| Crystal | System | Functional | Remark | Energy change of reaction from isolated reactants to adsorbed products [eV] |
|---|---|---|---|---|
| amorphous HfO$_2$ surface with an OH density of 6.7 nm⁻² | reaction SiMe2(nOct)(NMe2) → SiMe2(nOct)* + NMe2* (SiMe2(nOct)(NMe2) = (dimethylamino)dimethyl(octyl)silane), 2.39 nm² cell | rev-vdW-DF2//r2SCAN+rVV10 | not checked against measurements; one patch of a glass that a learned potential made; other bonds change too | -0.68 |